Relaxed structures from a DFT study of these cases:
- C on O's site with added F near the interface of amorphous SiO2 on amorphous InGaZnO4
- C on O's site near the interface of amorphous SiO2 on amorphous InGaZnO4

They can include metastable forms and reference structures, such as a clean host or a free molecule. Learned potentials proposed many of the starting structures, and made any amorphous part.

A periodic cell (CGa20In20O149Si35Zn20, charge +2), relaxed in r2SCAN:
245
Lattice="11 0 0 0 11 0 0 0 26.3236" pbc="T T T"
O 6.881 4.542 0.087
Si 9.311 10.09 0.091
O 7.615 9.971 0.178
O 4.683 10.296 0.186
O 9.755 0.564 0.418
O 6.7 1.899 0.42
Zn 0.457 5.818 0.521
O 1.56 7.488 0.517
Zn 8.825 2.155 0.564
O 4.615 3.769 0.587
Ga 6.272 0.159 0.72
O 2.126 2.508 0.724
O 2.018 10.403 0.818
In 5.401 5.822 0.926
O 9.562 6.047 1.009
O 6.645 7.496 1.17
O 10.011 9.073 1.179
Ga 0.945 8.792 1.848
Zn 3.025 3.891 1.936
In 8.646 7.606 1.897
O 9.101 3.242 2.146
O 1.115 4.772 2.146
In 1.901 1.026 2.189
O 6.099 10.843 2.507
Zn 4.64 9.432 2.609
O 4.331 5.452 2.694
Ga 10.746 3.649 2.799
O 2.755 8.5 2.811
O 0.022 7.54 3.081
O 6.076 2.9 3.206
O 0.759 10.288 3.173
O 3.534 10.989 3.296
O 0.516 2.083 3.36
Zn 7.924 2.493 3.43
O 3.211 2.604 3.454
Zn 3.732 7.056 3.725
O 8.217 8.591 3.689
Ga 5.59 4.569 3.776
Zn 0.901 5.968 3.798
Zn 7.451 10.334 3.846
O 7.047 5.703 3.895
In 5.067 1.256 3.983
Ga 2.304 9.863 4.12
O 8.615 0.867 4.246
O 5.18 8.312 4.227
O 10.429 4.594 4.433
In 10.703 0.644 4.658
Zn 6.877 7.479 4.845
In 10.038 8.23 4.783
O 2.463 6.209 4.938
Ga 2.614 2.271 5.169
In 8.482 5.007 5.265
O 6.229 10.978 5.289
O 1.809 0.63 5.416
O 4.819 4.651 5.457
O 7.381 3.221 5.638
O 2.714 9.089 5.706
O 10.594 9.895 5.803
O 4.322 1.963 5.938
O 8.671 7 5.864
Zn 5.083 9.409 5.924
O 0.279 7.074 6.138
Zn 10.931 3.683 6.18
In 7.962 1.244 6.342
O 10.187 1.902 6.317
O 1.917 3.616 6.303
Ga 3.196 5.029 6.26
Ga 1.998 7.58 6.476
Ga 5.7 3.547 6.697
O 6.239 7.995 6.884
O 9.55 4.806 7.203
In 2.035 10.559 7.244
O 3.221 6.486 7.41
Ga 10.059 6.676 7.485
O 4.306 10.203 7.572
O 8.162 10.539 7.557
Ga 4.56 1.026 7.675
O 6.18 1.912 7.651
O 6.597 4.943 7.685
Zn 10.047 9.888 7.661
O 4.039 3.978 7.941
Ga 7.553 8.807 7.884
Zn 5.383 6.63 8.067
O 1.665 8.675 8.183
O 2.805 1.317 8.262
Zn 10.464 1.731 8.323
O 9.264 8.15 8.309
O 8.568 2.262 8.418
Ga 8.131 4.083 8.353
O 0.365 0.029 8.494
Ga 2.459 3.093 8.496
O 0.424 6.2 8.807
O 0.645 3.281 8.908
Ga 6.919 1.571 9.388
In 2.329 7.055 9.386
O 4.432 7.619 9.519
O 6.876 9.029 9.612
O 5.123 0.75 9.71
Ga 10.83 4.742 9.698
In 4.812 9.625 9.682
Zn 4.958 4.142 9.776
O 8.985 5.019 9.778
O 6.826 3.371 10.013
Zn 0.984 9.676 9.953
O 3.261 3.106 10.307
O 5.982 5.713 10.514
O 7.687 0.749 10.834
O 3.209 5.764 10.762
In 8.32 9.801 10.834
O 2.936 10.15 10.769
O 10.336 10.247 10.862
In 3.29 1.162 10.995
Ga 7.601 5.055 10.993
O 1.418 8.075 11.134
Ga 4.711 6.68 11.409
O 9.893 2.351 11.458
O 0.432 4.965 11.482
Zn 2.402 4.257 11.573
Ga 10.706 0.739 11.893
In 7.9 2.503 11.982
O 1.374 1.5 12.092
O 4.807 8.43 12.113
O 5.899 2.566 12.468
O 7.97 6.262 12.473
In 0.469 6.825 12.458
Zn 10.713 3.615 12.653
In 2.789 8.975 12.713
O 7.598 9.34 12.747
O 3.746 1.171 13.087
C 8.1 4.98 13.066
O 4.626 5.621 13.163
O 9.944 10.867 13.425
O 2.417 4.151 13.494
O 2.279 6.834 13.491
Si 5.253 1.558 13.605
Zn 8.368 7.783 13.642
O 10.277 8.129 13.554
Ga 5.775 9.178 13.584
O 6.045 0.115 13.668
O 9.471 5.03 13.689
O 1.299 9.851 13.823
Zn 7.984 0.027 13.86
Si 3.189 5.55 13.973
In 2.028 2.047 14.074
O 8.345 1.958 14.068
Si 10.759 9.62 14.137
In 6.161 4.241 14.179
O 10.928 2.701 14.295
O 4.087 9.248 14.513
O 6.704 7.951 14.711
O 5.233 2.514 14.884
Si 9.549 2.372 15.1
Si 9.478 5.18 15.409
O 3.381 5.564 15.557
O 8.523 6.456 15.666
O 10.158 9.657 15.661
O 6.082 5.478 15.763
O 8.985 3.717 15.861
Si 6.907 6.811 15.879
O 2.196 2.042 16.035
O 10.939 5.491 16.01
Si 4.048 9.681 16.102
O 9.904 1.235 16.166
O 5.368 10.593 16.292
O 2.729 10.511 16.494
O 7.873 10.703 16.534
Si 9.498 10.755 16.675
Si 3.561 5.058 17.091
O 4.198 8.43 17.096
Si 2.494 0.979 17.187
O 4.398 3.701 17.164
Si 6.482 0.14 17.31
O 6.626 7.446 17.32
O 6.324 1.742 17.472
O 2.024 4.847 17.601
Si 0.518 5.417 17.561
Si 4.971 2.478 18.028
Si 5.15 7.492 18.014
O 3.807 1.351 18.074
O 4.336 6.104 18.061
O 1.257 0.901 18.21
O 0.516 6.925 18.169
O 9.992 10.575 18.182
O 10.512 4.477 18.419
O 6.376 10.462 18.772
Si 10.909 0.636 19.027
O 10.034 1.989 19.205
O 5.354 3.033 19.5
O 5.547 8.068 19.476
Si 1.069 7.339 19.636
O 2.516 8.081 19.562
Si 10.294 3.501 19.706
Si 5.734 9.612 19.988
O 3.092 4.011 20.416
O 0.064 8.358 20.398
O 4.203 9.976 20.39
O 0.257 0 20.453
O 1.249 5.984 20.491
O 0.622 3.467 20.618
O 9.068 4.027 20.644
Si 4.664 3.832 20.709
O 5.249 5.337 20.887
Si 3.223 8.774 20.864
Si 1.719 4.551 21.051
Si 0.506 9.653 21.293
O 6.606 9.804 21.321
O 3.939 7.603 21.741
O 2.052 9.462 21.73
O 4.88 3.009 22.082
Si 4.949 6.389 22.079
Si 8.769 3.93 22.234
O 7.486 2.997 22.508
O 6.388 6.991 22.462
O 1.867 4.714 22.653
O 10.701 9.785 22.661
O 8.467 5.387 22.934
O 8.81 8.02 22.858
Si 6.649 10.376 22.852
O 5.985 0.844 22.967
Si 6.055 2.443 23.029
O 10.113 3.415 22.976
Si 7.786 6.839 23.209
O 8.231 10.584 23.178
O 4.322 5.536 23.334
Si 9.348 9.451 23.419
Si 2.866 5.036 23.873
O 5.956 9.387 23.906
O 5.771 2.954 24.546
Si 10.523 3.43 24.546
O 2.323 6.32 24.729
O 0.684 2.339 24.821
O 2.917 3.673 24.771
O 7.535 6.858 24.831
O 9.677 9.396 24.996
O 2.827 9.075 25.083
O 2.946 0.899 25.157
O 10.86 4.921 25.152
O 9.082 3.173 25.297
Si 2.196 2.353 25.422
In 6.19 8.422 25.642
In 8.689 5.259 25.666
Si 2.747 7.556 25.691
Si 3.109 10.454 25.922
Si 5.931 3.228 26.124
O 4.304 7.264 26.169

A periodic cell (CGa20In20O149Si35Zn20, charge +2), relaxed in r2SCAN:
245
Lattice="11 0 0 0 11 0 0 0 26.3236" pbc="T T T"
O 6.875 4.533 0.086
Si 9.296 10.112 0.12
O 7.599 9.979 0.178
O 6.671 1.893 0.42
O 4.605 10.288 0.356
O 9.724 0.567 0.553
O 4.597 3.773 0.573
Zn 0.429 5.771 0.599
O 1.5 7.469 0.557
Zn 8.801 2.182 0.66
O 2.032 2.556 0.715
Ga 6.276 0.158 0.766
O 1.892 10.419 0.796
In 5.415 5.813 0.942
O 9.537 6 1.07
O 6.705 7.454 1.199
O 9.966 9.036 1.175
Zn 2.977 3.918 1.909
Ga 0.818 8.798 1.876
In 8.687 7.566 2.036
In 1.743 1.05 2.148
O 9.09 3.14 2.307
O 1.034 4.787 2.282
Zn 4.5 9.477 2.433
O 6.113 10.88 2.559
O 4.319 5.431 2.692
O 2.484 8.503 2.837
Ga 10.671 3.681 2.994
O 6.077 2.944 3.192
O 10.779 7.55 3.185
O 0.63 10.366 3.161
O 3.417 10.974 3.152
O 3.177 2.582 3.332
O 0.564 2.155 3.578
Zn 3.521 7.028 3.563
Zn 7.891 2.518 3.65
In 4.948 1.295 3.774
Ga 5.586 4.584 3.804
O 8.116 8.582 3.84
Zn 0.714 6 3.939
O 5.004 8.271 3.925
O 7.099 5.671 4.002
Ga 2.202 9.924 4.129
Zn 7.267 10.331 4.08
O 8.521 0.803 4.418
O 10.26 4.628 4.617
Zn 6.625 7.45 4.602
In 10.663 0.601 4.72
O 2.398 6.197 4.916
Ga 2.489 2.27 5.019
In 9.927 8.259 4.969
O 5.71 10.89 5.309
O 1.9 0.553 5.371
O 4.865 4.743 5.493
In 8.305 5.088 5.638
O 4.349 2.121 5.727
O 7.354 3.158 5.685
O 2.715 9.016 5.655
Zn 4.801 9.12 5.785
O 10.886 9.822 5.86
O 1.898 3.599 6.174
Ga 3.167 4.973 6.175
O 0.249 6.995 6.2
Zn 10.899 3.676 6.316
O 8.64 7.129 6.279
O 10.258 1.844 6.399
In 8.11 1.28 6.518
Ga 1.984 7.524 6.476
O 6.105 7.802 6.575
Ga 5.623 3.445 6.698
Ga 4.72 0.69 6.933
O 8.284 10.194 6.926
In 2.054 10.471 7.262
O 9.514 4.784 7.443
O 3.214 6.386 7.377
Ga 7.627 8.527 7.464
O 6.174 1.603 7.628
O 6.666 4.873 7.638
O 4.327 9.984 7.555
Ga 10.165 6.635 7.67
Zn 10.088 9.899 7.67
O 4.11 3.901 7.916
Zn 5.364 6.519 7.889
O 3.08 1.176 7.959
O 1.751 8.525 8.187
Zn 10.516 1.666 8.496
O 8.595 2.132 8.462
Ga 2.631 2.85 8.455
O 9.404 8.161 8.492
O 0.431 10.965 8.543
Ga 8.015 3.93 8.572
O 0.793 3.183 8.76
O 0.475 6.059 8.932
O 6.949 8.921 9.172
Ga 6.654 1.248 9.447
In 2.485 6.829 9.394
O 4.582 7.414 9.491
In 4.891 9.438 9.589
Ga 10.922 4.512 9.716
Zn 4.967 4.065 9.828
O 6.672 3.125 9.851
Zn 1.114 9.395 9.921
O 5.165 0.411 10.106
O 9.056 4.41 10.109
O 3.269 2.845 10.273
In 8.62 8.826 10.435
O 3.649 5.425 10.606
O 7.889 0.5 10.665
O 6.495 5.767 10.828
O 10.461 9.838 10.81
O 2.895 9.956 10.762
In 3.347 0.936 11.061
O 10.179 2.017 11.064
O 1.567 7.752 11.089
In 8.186 2.504 11.345
Ga 4.968 6.562 11.417
Zn 2.567 4.148 11.528
O 0.596 4.722 11.471
Ga 8.164 5.48 11.451
O 9.255 6.974 11.493
Ga 10.864 0.396 11.694
O 4.776 8.292 12.125
O 1.452 1.371 12.158
In 0.274 6.71 12.333
O 7.474 8.972 12.257
O 6.412 2.389 12.434
Zn 0.165 3.064 12.383
Zn 7.927 10.835 12.526
In 2.755 8.756 12.718
O 4.015 1.207 13.056
O 4.712 5.601 13.184
O 9.833 10.853 13.186
C 8.362 4.604 13.309
O 8.95 3.238 13.388
O 2.642 4.019 13.441
O 2.225 6.669 13.411
Zn 8.519 7.764 13.381
Si 5.584 1.484 13.517
Ga 5.829 9.074 13.517
O 1.27 9.94 13.617
O 6.289 10.976 13.574
O 10.376 8.144 13.654
Si 3.235 5.486 13.935
O 9.365 5.525 13.884
Si 10.733 9.699 14.029
In 2.309 1.97 14.116
In 6.269 4.288 14.184
O 0.218 2.737 14.281
O 6.927 7.862 14.528
O 4.147 9.25 14.507
O 5.529 2.454 14.795
Si 9.73 2.741 14.88
O 3.425 5.555 15.52
O 10.195 9.898 15.539
O 9.364 1.38 15.604
Si 9.554 5.48 15.583
O 6.221 5.549 15.76
O 9.2 3.921 15.857
Si 6.985 6.921 15.902
O 2.354 2.268 16.062
O 0.064 5.705 16.072
O 8.591 6.627 16.13
Si 4.039 9.792 16.07
O 2.753 10.737 16.349
O 5.37 10.664 16.313
Si 9.392 10.976 16.445
O 7.849 10.639 16.696
O 4.517 3.781 17.145
Si 3.619 5.105 17.065
Si 2.599 1.155 17.183
O 6.437 7.748 17.153
O 3.993 8.607 17.16
Si 6.481 0.185 17.361
O 6.406 1.805 17.501
O 2.099 4.896 17.627
Si 0.628 5.549 17.61
O 10.113 10.965 17.867
Si 5.076 2.574 18.046
O 4.349 6.212 17.997
Si 5.036 7.664 17.973
O 3.914 1.441 18.092
O 1.383 1.14 18.229
O 0.657 7.05 18.214
O 10.579 4.653 18.472
Si 10.974 0.828 18.917
O 6.293 10.587 18.856
O 10.087 2.158 19.172
O 5.42 3.177 19.512
O 5.48 8.17 19.452
Si 10.328 3.646 19.727
Si 1.122 7.432 19.708
O 2.559 8.18 19.68
Si 5.7 9.683 20.044
O 0.231 0.042 20.292
O 3.105 4.07 20.405
O 0.065 8.42 20.435
O 4.2 10.078 20.531
O 1.29 6.07 20.552
O 0.63 3.566 20.672
Si 4.679 3.938 20.716
O 9.082 4.125 20.667
O 5.202 5.462 20.93
Si 3.21 8.889 20.994
Si 1.755 4.625 21.079
Si 0.463 9.775 21.253
O 6.592 9.785 21.383
O 1.99 9.598 21.782
O 3.931 7.72 21.881
O 4.885 3.1 22.081
Si 8.766 3.98 22.249
Si 4.942 6.485 22.155
O 7.483 3.041 22.503
O 6.398 7.065 22.52
O 10.595 9.978 22.577
O 1.922 4.766 22.678
O 5.935 0.886 22.918
O 8.834 8.085 22.91
Si 6.584 10.405 22.9
Si 6.045 2.483 23.012
O 10.086 3.441 23.014
O 8.471 5.435 22.961
Si 7.811 6.893 23.238
O 8.149 10.626 23.272
O 4.356 5.597 23.411
Si 9.329 9.548 23.433
Si 2.9 5.053 23.917
O 5.87 9.47 24.003
O 5.769 2.962 24.54
Si 10.51 3.424 24.579
O 0.682 2.326 24.788
O 2.927 3.662 24.772
O 2.344 6.303 24.808
O 7.564 6.891 24.862
O 9.73 9.518 25
O 2.815 9.065 25.142
O 2.956 0.906 25.211
O 10.861 4.909 25.196
Si 2.18 2.359 25.42
O 9.09 3.157 25.365
In 8.689 5.266 25.695
In 6.221 8.408 25.679
Si 2.723 7.551 25.769
Si 3.054 10.453 25.976
Si 5.916 3.225 26.118
O 4.282 7.299 26.285

A periodic cell (CGa20In20O149Si35Zn20, charge +2), relaxed in r2SCAN:
245
Lattice="11 0 0 0 11 0 0 0 26.3236" pbc="T T T"
O 6.888 4.559 0.036
Si 9.323 10.1 0.102
O 4.712 10.301 0.149
O 7.628 9.988 0.173
O 6.721 1.916 0.417
O 9.772 0.567 0.462
Zn 0.463 5.807 0.548
O 1.557 7.491 0.514
Zn 8.848 2.167 0.567
O 4.635 3.779 0.579
Ga 6.285 0.176 0.714
O 2.146 2.527 0.714
O 2.045 10.423 0.805
In 5.418 5.827 0.929
O 9.563 6.042 0.998
O 6.655 7.503 1.173
O 10.012 9.06 1.176
Zn 3.034 3.896 1.942
In 8.654 7.593 1.905
Ga 0.932 8.771 1.859
In 1.892 1.031 2.171
O 9.107 3.247 2.155
O 1.106 4.769 2.179
O 6.089 10.844 2.493
Zn 4.628 9.429 2.601
O 4.344 5.442 2.699
Ga 10.737 3.648 2.842
O 2.729 8.49 2.805
O 10.999 7.518 3.089
O 6.066 2.896 3.203
O 0.741 10.282 3.151
O 3.521 10.977 3.282
O 0.521 2.078 3.375
Zn 7.91 2.487 3.406
O 3.2 2.589 3.436
Zn 3.708 7.044 3.713
O 8.21 8.579 3.698
Ga 5.598 4.562 3.798
Zn 0.873 5.952 3.843
Zn 7.433 10.322 3.836
O 7.062 5.682 3.926
In 5.047 1.254 3.973
Ga 2.284 9.865 4.111
O 8.597 0.863 4.23
O 5.164 8.298 4.193
O 10.404 4.575 4.486
In 10.681 0.628 4.646
Zn 6.864 7.462 4.82
In 10.027 8.208 4.798
O 2.463 6.184 4.944
Ga 2.564 2.248 5.138
O 6.205 10.964 5.263
O 1.784 0.594 5.396
In 8.461 4.979 5.353
O 4.829 4.642 5.481
O 7.333 3.22 5.66
O 2.692 9.062 5.683
O 10.591 9.879 5.804
O 4.269 1.934 5.913
O 8.676 6.983 5.896
Zn 5.065 9.393 5.889
O 0.279 7.048 6.142
In 7.946 1.246 6.322
O 10.163 1.873 6.317
O 1.883 3.595 6.268
Zn 10.89 3.67 6.261
Ga 3.184 4.977 6.256
Ga 2.004 7.549 6.471
Ga 5.674 3.519 6.737
O 6.233 7.963 6.819
In 1.991 10.512 7.224
O 9.493 4.792 7.322
O 3.254 6.456 7.392
Ga 10.052 6.657 7.491
O 4.293 10.148 7.548
O 8.115 10.509 7.51
Ga 4.513 0.974 7.617
O 6.143 1.833 7.601
Zn 9.999 9.885 7.649
O 6.521 4.898 7.818
Ga 7.532 8.768 7.849
O 4.012 3.926 7.931
Zn 5.362 6.614 7.98
O 2.771 1.256 8.238
O 1.712 8.623 8.179
Zn 10.42 1.684 8.332
O 9.254 8.137 8.316
O 8.531 2.209 8.41
Ga 2.46 3.034 8.505
O 0.332 10.978 8.507
Ga 8.01 4.015 8.589
O 0.459 6.178 8.795
O 0.633 3.23 8.861
Ga 6.888 1.39 9.302
In 2.413 6.966 9.366
O 4.499 7.575 9.509
Ga 10.847 4.706 9.641
O 6.866 8.951 9.573
O 5.077 0.688 9.693
In 4.816 9.594 9.68
Zn 5.016 4.159 9.827
Zn 1.014 9.599 9.922
O 6.749 3.192 9.994
O 9.021 4.82 9.952
O 3.205 3.035 10.307
O 3.543 5.577 10.585
O 7.694 0.522 10.716
O 6.348 5.812 10.796
In 8.407 9.503 10.815
O 2.902 10.115 10.781
O 10.404 10.095 10.939
In 3.23 1.115 10.974
O 1.507 7.97 11.055
Ga 8.095 5.76 11.265
O 9.792 2.21 11.387
O 0.494 4.94 11.427
Ga 4.867 6.69 11.373
Zn 2.48 4.324 11.54
O 9.098 7.295 11.613
In 7.788 2.342 11.759
Ga 10.652 0.622 11.912
O 1.251 1.586 12.125
O 4.819 8.446 12.077
In 0.204 6.932 12.25
Zn 10.989 3.337 12.355
O 5.894 2.596 12.495
In 2.773 8.869 12.711
O 7.577 9.472 12.773
O 3.69 1.196 13.057
C 8.139 4.975 13.19
O 4.595 5.682 13.163
O 2.168 6.803 13.373
O 2.463 4.147 13.454
Zn 8.523 7.946 13.485
Ga 5.806 9.177 13.541
O 9.951 10.862 13.506
Si 5.192 1.57 13.6
O 5.999 0.154 13.695
O 9.217 5.345 13.812
O 10.408 8.143 13.807
O 1.357 9.941 13.769
Zn 7.964 0.109 13.882
Si 3.127 5.596 13.93
O 8.34 2.049 13.957
In 2.028 2.107 14.102
In 6.061 4.246 14.108
O 10.882 2.916 14.208
Si 10.854 9.671 14.238
O 6.821 7.723 14.43
O 4.146 9.186 14.518
O 5.101 2.546 14.86
Si 9.534 2.479 15
O 3.337 5.623 15.52
Si 9.418 5.28 15.616
O 6.15 5.429 15.736
O 8.934 3.776 15.828
Si 6.89 6.816 15.81
O 10.335 9.794 15.781
O 8.51 6.527 16.003
O 9.905 1.358 16.086
O 2.068 2.202 16.07
O 10.929 5.539 16.062
Si 4.028 9.752 16.064
O 5.403 10.565 16.294
O 2.754 10.708 16.29
O 7.907 10.787 16.456
Si 9.533 10.893 16.667
O 6.39 7.682 17.05
Si 2.464 1.081 17.142
O 4.405 3.772 17.138
Si 3.543 5.112 17.05
O 3.968 8.589 17.173
Si 6.513 0.179 17.275
O 6.31 1.781 17.411
O 2.028 4.879 17.608
Si 0.542 5.488 17.598
Si 5.026 7.627 17.936
O 3.788 1.425 18.021
Si 4.972 2.534 17.986
O 4.309 6.191 17.985
O 1.262 0.872 18.191
O 0.582 7.001 18.182
O 9.913 10.731 18.207
O 10.507 4.587 18.463
O 6.447 10.532 18.754
Si 10.914 0.711 19.044
O 10.081 2.088 19.21
O 5.572 8.13 19.379
O 5.367 3.075 19.461
O 2.581 8.136 19.588
Si 10.309 3.591 19.738
Si 1.133 7.405 19.652
Si 5.794 9.653 19.949
O 3.11 4.028 20.403
O 0.127 8.427 20.404
O 4.272 10.034 20.381
O 0.261 0.068 20.467
O 1.308 6.044 20.496
O 0.638 3.542 20.638
Si 4.687 3.865 20.686
O 9.078 4.095 20.677
O 5.245 5.38 20.863
Si 3.287 8.847 20.879
Si 1.76 4.603 21.055
Si 0.555 9.723 21.302
O 6.669 9.793 21.287
O 2.111 9.558 21.722
O 4.008 7.675 21.752
O 4.921 3.038 22.052
Si 4.987 6.427 22.072
Si 8.794 3.961 22.268
O 6.447 6.989 22.433
O 7.513 3.026 22.526
O 1.91 4.755 22.652
O 10.756 9.815 22.677
Si 6.694 10.381 22.817
O 6.021 0.85 22.901
O 8.861 8.041 22.864
Si 6.077 2.448 23.01
O 10.144 3.429 22.983
O 8.507 5.407 23.006
O 8.274 10.607 23.145
Si 7.822 6.875 23.225
O 4.36 5.574 23.33
Si 9.391 9.48 23.418
Si 2.907 5.062 23.875
O 6.01 9.393 23.878
O 5.769 2.922 24.534
Si 10.555 3.439 24.555
O 2.355 6.335 24.733
O 0.718 2.346 24.811
O 2.95 3.689 24.758
O 7.553 6.908 24.84
O 9.704 9.44 24.997
O 2.979 0.917 25.144
O 2.839 9.084 25.079
O 10.893 4.927 25.161
O 9.114 3.177 25.3
Si 2.23 2.37 25.414
In 8.706 5.273 25.639
In 6.192 8.451 25.645
Si 2.757 7.57 25.702
Si 3.13 10.469 25.909
Si 5.944 3.235 26.105
O 4.312 7.285 26.192

A periodic cell (CGa20In20O149Si35Zn20, charge +3, net moment 1 μB), relaxed in r2SCAN:
245
Lattice="11 0 0 0 11 0 0 0 26.3236" pbc="T T T"
Si 9.339 10.073 0.117
O 4.741 10.264 0.147
O 7.645 9.962 0.213
O 6.754 1.887 0.419
O 9.808 0.533 0.483
Zn 8.883 2.131 0.526
O 1.577 7.465 0.513
O 4.672 3.728 0.586
Zn 0.47 5.791 0.567
Ga 6.298 0.152 0.735
O 2.167 2.502 0.741
O 2.071 10.394 0.819
In 5.43 5.786 0.907
O 9.563 6.016 0.999
O 6.641 7.476 1.172
O 10.029 9.026 1.181
In 8.635 7.574 1.875
Ga 0.939 8.743 1.853
Zn 3.046 3.874 1.954
O 9.139 3.215 2.122
In 1.88 0.998 2.18
O 1.113 4.744 2.195
O 6.068 10.84 2.517
Zn 4.617 9.42 2.621
O 4.342 5.418 2.687
Ga 10.752 3.617 2.845
O 2.739 8.473 2.815
O 0.018 7.49 3.08
O 6.081 2.872 3.249
O 0.732 10.259 3.161
Zn 7.913 2.425 3.307
O 3.502 10.968 3.322
O 0.538 2.057 3.417
O 3.211 2.59 3.47
Zn 3.712 7.018 3.71
O 8.194 8.571 3.67
Ga 5.586 4.544 3.8
Zn 7.422 10.311 3.849
O 7.048 5.665 3.901
Zn 0.868 5.926 3.851
In 5.029 1.246 4.005
Ga 2.268 9.833 4.12
O 8.571 0.864 4.237
O 5.159 8.285 4.224
O 10.404 4.53 4.496
In 10.65 0.615 4.67
Zn 6.866 7.451 4.807
In 10.009 8.193 4.753
O 2.458 6.167 4.95
Ga 2.528 2.226 5.144
In 8.454 4.945 5.296
O 6.207 10.966 5.301
O 1.735 0.587 5.442
O 4.823 4.648 5.489
O 2.673 9.051 5.7
O 7.303 3.246 5.763
O 8.657 6.951 5.848
O 10.514 9.856 5.795
O 4.227 1.908 5.942
Zn 5.052 9.39 5.908
O 0.255 7.031 6.101
In 7.884 1.24 6.347
O 1.853 3.572 6.313
Zn 10.841 3.633 6.29
Ga 3.169 4.974 6.258
O 10.079 1.849 6.353
Ga 1.969 7.539 6.473
Ga 5.654 3.547 6.77
O 6.228 7.99 6.86
O 9.438 4.782 7.315
In 1.983 10.498 7.251
O 3.234 6.463 7.402
Ga 10.015 6.639 7.432
Ga 4.495 0.98 7.638
Zn 9.974 9.844 7.643
O 4.265 10.154 7.565
O 8.099 10.533 7.602
O 6.106 1.877 7.665
O 3.959 3.935 7.899
O 6.43 4.923 7.938
Zn 5.273 6.655 7.941
Ga 7.505 8.795 7.91
O 1.646 8.606 8.17
O 2.739 1.262 8.302
O 9.207 8.079 8.311
Zn 10.339 1.654 8.359
Ga 2.368 3.065 8.413
O 8.473 2.254 8.521
O 0.293 10.967 8.489
Ga 7.979 4.056 8.591
O 0.45 6.169 8.732
O 0.543 3.225 8.829
Ga 6.822 1.501 9.409
In 2.364 6.991 9.382
O 4.474 7.597 9.524
Ga 10.815 4.73 9.614
O 5.042 0.694 9.696
O 6.879 8.937 9.67
In 4.796 9.608 9.705
Zn 4.918 4.179 9.764
O 8.964 4.985 9.919
Zn 0.905 9.604 9.929
O 6.648 3.273 10.124
O 3.118 3.092 10.245
O 3.547 5.602 10.59
In 3.066 1.122 10.739
O 2.798 10.101 10.66
Ga 8.049 6.301 10.79
O 7.551 0.687 10.898
In 8.332 9.734 10.904
O 10.335 10.265 10.927
O 6.362 5.905 11.003
O 1.439 7.983 11.086
O 9.685 2.367 11.44
O 0.515 4.981 11.356
Ga 4.812 6.761 11.391
Zn 2.461 4.343 11.532
O 9.069 7.525 11.591
Ga 10.553 0.781 11.921
In 7.685 2.547 11.927
O 1.202 1.686 12.089
O 4.756 8.539 12.062
In 0.16 6.947 12.319
Zn 0.009 3.417 12.355
In 2.71 9.035 12.667
O 3.642 0.926 12.753
O 5.793 2.703 12.822
O 8.693 4.976 12.915
O 7.525 9.594 12.855
O 4.415 5.792 13.187
O 9.902 0.001 13.521
Si 4.966 1.444 13.523
O 2.367 4.228 13.472
O 2.013 6.95 13.518
Zn 8.498 8.076 13.521
C 9.572 5.412 13.594
Ga 5.749 9.222 13.556
O 5.921 0.186 13.826
O 10.381 8.318 13.768
O 1.342 10.135 13.758
Si 2.95 5.715 13.94
Zn 7.9 0.212 14.01
O 8.277 2.139 14.047
In 2.041 2.01 14.073
O 10.862 2.955 14.194
Si 10.838 9.826 14.223
In 5.206 4.113 14.408
O 6.759 7.762 14.39
O 4.08 9.21 14.507
O 4.286 2.287 14.751
Si 9.523 2.564 15.027
O 6.651 5.183 15.164
O 3.415 5.571 15.514
Si 9.598 5.372 15.562
Si 6.976 6.673 15.591
O 9.048 3.906 15.848
O 8.63 6.636 15.789
O 10.389 9.916 15.786
O 1.794 1.992 16.042
O 9.842 1.458 16.148
O 0.065 5.622 16.119
Si 4.013 9.662 16.089
O 5.413 10.421 16.357
O 2.758 10.595 16.431
O 7.909 10.798 16.386
Si 9.534 10.966 16.672
O 4.54 3.803 16.942
O 6.35 7.19 16.953
Si 3.523 5.066 17.081
O 4.017 8.392 17.07
Si 6.525 0.146 17.245
Si 2.372 1.01 17.162
O 6.247 1.749 17.275
O 2.044 4.724 17.61
Si 0.594 5.45 17.662
O 3.703 1.538 17.945
Si 4.96 2.537 17.903
Si 5.064 7.476 17.893
O 4.244 6.094 18.083
O 0.717 6.953 18.233
O 9.854 10.755 18.22
O 1.259 0.791 18.303
O 10.524 4.578 18.494
O 6.546 10.575 18.751
Si 10.871 0.68 19.104
O 5.703 8.122 19.232
O 10.071 2.079 19.252
O 5.364 3.128 19.348
O 2.673 8.119 19.598
Si 1.242 7.37 19.704
Si 10.319 3.579 19.77
Si 5.891 9.617 19.892
O 4.37 10.006 20.307
O 3.137 3.933 20.42
O 0.223 8.378 20.448
O 0.163 0.016 20.53
O 1.43 6.007 20.537
O 0.661 3.52 20.644
Si 4.725 3.846 20.651
O 9.104 4.11 20.712
O 5.231 5.378 20.831
Si 3.367 8.866 20.87
Si 1.806 4.541 21.084
O 6.741 9.712 21.247
Si 0.609 9.695 21.337
O 2.195 9.623 21.676
O 4.096 7.703 21.751
O 5.036 2.997 21.982
Si 5.019 6.408 22.067
Si 8.847 3.942 22.305
O 6.497 6.919 22.42
O 7.591 2.979 22.563
O 1.941 4.672 22.68
O 10.867 9.71 22.747
O 6.095 0.796 22.842
Si 6.78 10.332 22.772
O 8.908 7.995 22.867
Si 6.144 2.393 22.99
O 10.215 3.421 22.988
O 8.545 5.37 23.075
O 8.365 10.568 23.07
Si 7.855 6.849 23.246
O 4.377 5.55 23.311
Si 9.45 9.431 23.42
Si 2.934 5.036 23.888
O 6.11 9.356 23.852
O 5.782 2.843 24.514
Si 10.607 3.421 24.564
O 2.37 6.325 24.71
O 0.763 2.324 24.828
O 2.991 3.68 24.798
O 7.572 6.902 24.855
O 9.694 9.413 25.01
O 2.858 9.067 25.081
O 3.018 0.901 25.17
O 10.933 4.904 25.184
O 9.152 3.151 25.281
Si 2.268 2.353 25.439
In 8.732 5.245 25.625
In 6.2 8.436 25.642
Si 2.772 7.548 25.695
Si 3.153 10.445 25.919
Si 5.967 3.192 26.081
O 4.326 7.252 26.174
O 6.899 4.529 26.306
